{"compound": "reaction TiCpCl3* → TiCl3* + (Cp)* on Si-terminated C54-TiSi2(111)", "method": "harmonic transition-state theory on optB88-vdW//rev-vdW-DF2", "remark": "the same calculation in rev-vdW-DF2 missed its lab check on barriers; the surface itself rearranges; DFT didn't follow the whole path", "log10 of the backward rate constant in s⁻¹ (300 °C, per site at unit coverages)": 3.5}
{"compound": "SiO2(101) surface in the α-cristobalite phase with a silanol number of 4.9 OH/nm² (single silanols)", "system": "etch step (*O)SiF3 + H2(g) → *OH + SiHF3(g) (H2 breaking the last Si-O back bond; once the site has reacted with 2 HF), simulation cell of 1.63 nm²", "method": "rev-vdW-DF2//r²SCAN+rVV10", "remark": "r2SCAN+rVV10 missed its lab check on barriers", "activation barrier (from the adsorbed state) [eV]": 2.22, "transition-state energy (relative to the separated reactants) [eV]": 2.18, "reverse barrier (from the adsorbed products) [eV]": 1.30, "overall barrier (largest rise from any state to a later one, desorption included) [eV]": 2.22}
{"compound": "nitrogen-on-oxygen substitutional defect in Ga2O3 (amorphous)", "system": "site-averaged, EF at the CBM, relative to ½N2 and ½O2", "method": "r2SCAN", "remark": "a learned potential made the glass; not checked against measurements, and a related check on crystals missed", "formation energy (charge +1) [eV]": 6.13, "formation energy (charge -1) [eV]": 3.45}
{"compound": "amorphous InGaZnO4", "system": "Zn atom (bonded to 4 O; 3.11 Å from the defect) at an O vacancy holding one H (charge +1; as H on metal; the missing O was bonded to 1 In, 1 Ga and 2 Zn; nearest metals Zn at 2.1 Å, Ga at 2.1 Å, In at 2.1 Å, Zn at 2.3 Å and Zn at 3.3 Å)", "method": "r2SCAN", "remark": "not checked against measurements; a learned potential made the glass; without the cell's charged background, about 0.2 eV higher per unit of positive charge; with the core hole its sign may differ", "initial-state Zn 1s binding-energy shift (relative to its element's mean in the defect-free film) [eV]": 0.42, "initial-state Zn 1s binding-energy shift (relative to the same atom without the defect) [eV]": -0.07}
{"compound": "gaseous tris(N,N'-diisopropylformamidinato)indium (In(iPr-fmd)3)", "system": "C atom (bonded to H and 2 N; one of 3 alike), free molecule", "method": "r²SCAN+rVV10", "bond length C-H [Å]": 1.10, "bond length C-N [Å]": 1.32}
{"compound": "clean Mo(110)", "system": "F atom (bonded to C; one of 3 alike) of intact adsorbed CF3COOH, θ = 0.89 nm⁻²", "method": "PBEsol ΔSCF on r²SCAN+rVV10 geometries", "remark": "not checked against measurements", "core-level F 1s binding-energy shift (relative to F bonded to C in gaseous CF3COOH, after adding the adsorbate-free surface's work function) [eV]": -2.19}
{"compound": "wurtzite GaN alloyed with Zn and Nb at 8.33% and 4.17% of the cation sites, respectively", "system": "no applied stress, one SQS realization with cell contents Ga42Zn4Nb2N48", "method": "r2SCAN", "remark": "the same calculation in r2SCAN+rVV10 missed its lab check", "optical permittivity perpendicular to c": 5.66, "optical permittivity along c": 5.83}
{"compound": "splitting of the silicon model compound Si(OH)3-SiH3 at the Si-Si bond by the HF2⁻ anion in water", "system": "with 6 extra explicit water molecules and 1 M etchant, via an associative route", "method": "PBE0-D3(BJ)/SMD//B3LYP-D4", "remark": "this method missed its lab check", "Gibbs energy barrier at 25 °C (largest rise from the reactants or any minimum reached first) [kJ/mol]": 61.7, "log10 of the Eyring rate per bond in s⁻¹ (25 °C, 1 mol/L of etchant)": 2.0}
{"compound": "gas-phase reaction Hacac → CH3C(O)CHCCH2 + H2O", "system": "Hacac: acetylacetone (enol)", "method": "optB88-vdW//PBE0-D3(BJ)", "remark": "not checked against measurements", "reaction enthalpy at 298 K [kJ/mol]": 171.6}
{"compound": "diamond cubic Si", "space_group": "Fd-3m", "system": "interstitial Ge, net spin 1 μB at charge +1 and 0 μB at charge 0, in a metastable form at charge 0", "method": "DD-r²SCAN", "remark": "one charge is never the lowest (negative U); such values missed their lab check", "relaxation energy (charge +1, from the geometry of charge 0) [eV]": 0.49}
{"compound": "the product complex of the gas-phase abstraction NiCl2 + H → NiCl + HCl", "system": "doublet", "method": "PBE0-D3(BJ)//ωB97X-D3(BJ)", "remark": "not checked against measurements", "enthalpy at 298 K relative to the separated reactants [kJ/mol]": -148.2}
{"compound": "clean Ru(0001)", "system": "reaction [C4H7O]* + Ru(tmm)(CO)3 → [C4H7O]Ru(tmm)(CO)2* + CO (Ru(tmm)(CO)3 = tricarbonyl(trimethylenemethane)ruthenium) at a full inhibitor layer of butanal (bound by butanal → C4H7O* + ½ H2; 3.8 per nm²), A = 1.57 nm² per cell", "method": "r²SCAN+rVV10", "remark": "not checked against measurements", "reaction energy (from the separated reactants to the adsorbed products) [eV]": -0.23, "reaction energy (from the separated reactants to the separated products) [eV]": 1.22}